{"compound": "MgZn2O3", "space_group": "Imm2", "system": "(010) surface", "method": "r²SCAN", "E_surf [J/m2]": 1.17}
{"compound": "tetragonal ZnBeSiTe4", "space_group": "#82", "system": "(102) slab", "method": "r²SCAN", "E_surf [J/m2]": 0.41}